We ran RPBE//rev-vdW-DF2 on surface decomposition of RhO(cod)* to Rh(cod)* + O* on Rh(100) (cod: 1,5-cyclooctadiene) (remark: this method puts whole depositions too far uphill) and found that its energy change of the surface reaction, each species adsorbed on its own is -0.18 eV.